{"formula": "V₃Co₁₃", "sg": "#38", "case": "neutral vacant Co site (site 6 of 7), V-rich limit, 32-atom supercell", "xc": "MACE-MPA-0 (machine-learned potential)", "E_f [eV]": 1.82}
{"formula": "Rh₂Pt", "sg": "#139", "case": "(100) face, 6.8-Å-thick slab", "xc": "DFT (r2SCAN)", "work function [eV]": 4.75}
{"formula": "Sb₄AsTe₇", "sg": "#164", "case": "As-site Si, 1 out of 4", "xc": "BEEF-vdW", "N(E) within ~0.4 eV of EF [states/eV per atom]": 0.334}
{"formula": "Ra₂AuO₃", "sg": "#71", "case": "(001) face, 6.7-Å-thick slab", "xc": "hybrid DFT (HSE06)", "N(E) within ~0.2 eV of EF [states/eV per atom]": 0.060}
{"formula": "CdZn₃Se₂Te₂", "sg": "#38", "case": "Te-site Sb (next to 2 Cd and 2 Zn), 1 out of 8", "xc": "DFT (r2SCAN)", "cell parameter a [angstrom]": 4.162, "b-axis length [angstrom]": 8.578, "unit-cell edge length c [angstrom]": 12.11, "average distance from the dopant site to its 4 nearest neighbors [angstrom]": 2.666, "volume change per atom [%]": -0.263}
{"formula": "PbCdSn₂Se₂S₂", "sg": "#12", "xc": "PET-MAD-S 1.6 (machine-learned potential)", "incompressibility [GPa]": 49}
{"formula": "Hf2STe3", "sg": "C2/m", "case": "sheet, 1 layer", "xc": "rVV10", "E_f [eV atom⁻¹]": -0.88}
{"formula": "SrCaAg2", "sg": "P4/mmm", "case": "K substituting for Sr, 1 in 8", "xc": "DFT (PBEsol)", "ΔE_sub [eV]": 0.90}
{"formula": "Mo₂Ni₁₁PdZn₂", "sg": "#139", "xc": "BEEF-vdW", "cell volume per atom [Å³ per atom]": 12.2}
{"formula": "Sr₂SiS₄", "sg": "#40", "case": "neutral Li interstitial, 28-atom supercell, elemental reference states", "xc": "MACE-MPA-0 (machine-learned potential)", "E_f [eV]": -0.60}
{"formula": "Sr₂HgGe", "sg": "#225", "case": "(110) face, 8.2-Å-thick slab", "xc": "r2SCAN+SOC", "γ_surf [J/m²]": 0.65}
{"formula": "Sc3Pd2Al3Si", "sg": "P-62m", "case": "(10-10) surface, 18.4 Å film", "xc": "hybrid DFT (HSE06)", "work function [eV]": 3.50}
{"formula": "Ti₃Nb₂C₄", "sg": "#12", "case": "(001) face, 6.5-Å-thick slab", "xc": "DFT (PBEsol)", "N(E) within ~0.2 eV of EF [states/eV per atom]": 0.772}
{"formula": "Cu₃Al", "sg": "#194", "case": "(10-10) face, 8.9-Å-thick slab", "xc": "optB86b-vdW", "remark": "doubtful: it includes the strain energy of another functional's geometry", "γ_surf [J/m²]": 1.56}
{"formula": "ZrMoSi", "sg": "#62", "xc": "vdW-DF-C09", "N(E) within ~0.4 eV of EF [states/eV per atom]": 0.482}
{"formula": "Ag₆Zn₆Sn", "sg": "#12", "case": "neutral vacant Ag site (site 3 of 3), 26-atom supercell, elemental reference states", "xc": "DFT (LDA)", "remark": "doubtful: it includes the strain energy of another functional's geometry", "E_f [eV]": 1.06}
{"formula": "cotunnite HfO₂", "sg": "#62", "case": "(010) face, 8.2-Å-thick slab", "xc": "DFT (PBEsol)", "γ_surf [J/m²]": 1.48}
{"formula": "CeNiZn", "sg": "#189", "case": "(10-10) face, 5.9-Å-thick slab", "xc": "DFT (PBEsol)", "N(E) within ~0.2 eV of EF [states/eV per atom]": 2.749, "spin polarisation in the vicinity of the Fermi level [%]": 56.57, "highest spin magnetic moment among all atomic sites [μ_B]": 0.779}
{"formula": "Ga₃PAsSb", "sg": "#115", "case": "As-site Se, 1 out of 4", "xc": "SevenNet-0 (machine-learned potential)", "ΔE_sub [eV]": -0.33}
{"formula": "ordered Sr₀.₅Ca₀.₅Si₂", "sg": "#164", "case": "(11-20) face, 3.9-Å-thick slab", "xc": "hybrid DFT (HSE06)", "remark": "doubtful: this k-mesh is coarse for a metal", "valence band maximum below the vacuum level [eV]": 4.00}
{"formula": "Ag₂PdO₂", "sg": "#12", "xc": "r2SCAN+D3(BJ)", "computed largest Eg near the Fermi energy [eV]": 0.757, "computed energy gap between occupied and unoccupied states [eV]": 0.757}
{"formula": "Al₂SnWO₈", "sg": "#8", "case": "Sn-site Sb, 1 out of 4", "xc": "hybrid DFT (HSE06)", "computed largest Eg near the Fermi energy [eV]": 2.211, "computed energy gap between occupied and unoccupied states [eV]": 1.270, "M_tot per cell [μ_B]": 1, "highest spin magnetic moment among all atomic sites [μ_B]": 0.426}
{"formula": "BaZn₃Ga", "sg": "#107", "xc": "DFT (r2SCAN)", "E_f [eV atom⁻¹]": -0.29}
{"formula": "PbCO2Cl", "sg": "C2/m", "case": "P substituting for C, 1 in 8", "xc": "hybrid DFT (HSE06)", "remark": "doubtful: the cell's symmetry or starting geometry may have kept it from a lower structure", "average distance from the dopant site to its 2 nearest neighbors [angstrom]": 1.500}